Calculated properties

crystal	symmetry	case	method	remark	result	experiment
LiSc6RhBr12	R-3	-	r2SCAN	-	formation energy per atom -1.75 eV/atom	-
spinel ZnSc₂O₄	-	-	r²SCANh	-	average volume per atom 11.8 Å^3/atom	-
Ho₃Pt₂	R3̄	-	r2SCAN	-	formation energy per atom -1.20 eV/atom	-
BiAsO₃	P2₁/c	substitutional Ge on the As site (GeAs)	r²SCAN+rVV10, against HSE06's band edges	-	acceptor ionisation energy (EA − EV) 1.29 eV; depth of the deepest CTL from the closest band edge 1.29 eV	-
La₂NiSi	Pmc2₁	-	r2SCAN	-	average volume per atom 24.2 Å^3/atom	-
CsCo₄Ge₃	P4/mmm	(001) surface plane	r²SCAN+rVV10	-	work function φ 1.48 eV	-
K₂Ba₂Te₃	P2₁3	-	r²SCAN+rVV10	-	magnetic moment per atom 0.00 Bohr magnetons per atom	-
Sm2Pt2O7	Fd-3m	-	r2SCAN	-	average volume per atom 12.6 Å^3/atom	-
K2PtP2	Cmcm	-	r²SCAN+rVV10	-	formation energy per atom -0.41 eV/atom	-
ordered CdSe₀.₂₅S₀.₇₅	Pm3̄m	-	r²SCAN+rVV10	-	modulus of rigidity 39 GPa; elastic modulus 101 GPa	-
ScMoGa6	Cmmm	-	r2SCAN	-	theoretical Eg 0.00 eV	-
ferroelectric lithium tantalate	-	-	HSE06	-	theoretical Eg 5.42 eV	band gap = 4.7 eV
Ca₇CuZn₈O₁₆	Pmn2₁	-	PBEsol	-	mass per unit volume 4.98 g/cm³; E_hull (compound itself excluded from the hull) 67 meV/atom	-
PtCuAs₄	P2₁/c	-	r2SCAN	-	formation energy per atom -0.22 eV/atom	-
Ba2LaBiO6	P21/c	-	r2SCAN	-	average volume per atom 17.1 Å^3/atom	-
NaCuReCl6	P21	(101) surface, slab: large	the study of adsorption in HSE06 (starting from r²SCAN+rVV10's structures)	-	energy of adsorption of CO from the Heyd–Scuseria–Ernzerhof (HSE06) functional -0.64 eV	-
KAu₅	P6/mmm	-	r²SCAN with the RPA's correction	-	average E_f of a set of vacancies after RPA correction 0.86 eV	-
Be₄ZrN₄	C2/c	-	r2SCAN	-	mass per unit volume 3.90 g/cm³; E_hull (compound itself excluded from the hull) 136 meV/atom; E_coh 5.68 eV/atom	-
Rb₂PtH₄	P4₂/mnm	-	HSE06	-	theoretical Eg^dir 4.45 eV; bandgap calculated with spin–orbit coupling (SOC) 4.14 eV	-
RbTi10O3N8	R-3m	-	r²SCAN+rVV10	-	mass per unit volume 5.43 g/cm³; E_hull (compound itself excluded from the hull) 46 meV/atom; E_coh 6.59 eV/atom; total DOS at the Fermi energy 0.44 per eV per atom	-
antiperovskite Mg3AsN	Pm-3m	-	r2SCAN	-	formation energy per atom -0.89 eV/atom	-
Cs₆SbTe₅O₁₁F₇	P1̄	-	HSE06	-	theoretical Eg^dir 4.96 eV; bandgap calculated with spin–orbit coupling (SOC) 4.85 eV	-
BaSm₂PdO₅	P4/mbm	-	r2SCAN	4f levels left out	theoretical Eg 2.65 eV	-
Co₂Ga₄O₉	C2/m	-	r2SCAN	-	incompressibility 191 GPa	-